First-principles data

We ran PBE0@PBE on a substitutional phosphorus impurity at the nitrogen site in zinc-blende GaN (1 in 27) and found that its theoretical widest DOS gap near the Fermi level EF is 3.132 eV and its theoretical occupied-unoccupied gap is 3.132 eV. Experiment gives undoped GaN (zincblende, F-43m) a band gap of 3.3 eV (0 K). When ordered GaP0.8Sb0.2 (Imm2) is calculated with MACE-MPA-0 (machine-learned potential), the B0 is 72 GPa. When Ga3NPAs (P3m1) is calculated with AM05, the DOS near EF (about ±0.4 eV) is 0.080 states/eV per atom. We ran HSE on a neutral vacant selenium site (site 3 of 3) in ordered GaSe0.75S0.25 (P3m1) (32-atom cell) and found that its theoretical widest DOS gap near the Fermi level EF is 0.855 eV and its theoretical occupied-unoccupied gap is 0.855 eV.